LiAlS2 [R3m, No. 160]; SevenNet-l3i5 (machine-learned potential); C44: 3.86 GPa; Poisson's ratio (Voigt–Reuss–Hill average): 0.365
As2SSe2 [R-3m, No. 166]; PBEsol+D3(BJ); C44: 43.89 GPa; Poisson's ratio (Voigt–Reuss–Hill average): 0.229
ordered ZrSi0.5Ge0.5O4 [I-4m2, No. 119]; r²SCAN; C44: 97.79 GPa; Poisson's ratio (Voigt–Reuss–Hill average): 0.305; longitudinal acoustic velocity (polycrystalline average): 8.368 km/s; transverse wave speed cT in a polycrystalline solid: 4.429 km/s; ΘD (elastic): 655.1 K
Sr2MgZn [R3m]; SevenNet-0 (machine-learned potential); C44: 8.48 GPa; Poisson's ratio (Voigt–Reuss–Hill average): 0.334; longitudinal acoustic velocity (polycrystalline average): 3.570 km/s; transverse wave speed cT in a polycrystalline solid: 1.781 km/s; ΘD (elastic): 175.8 K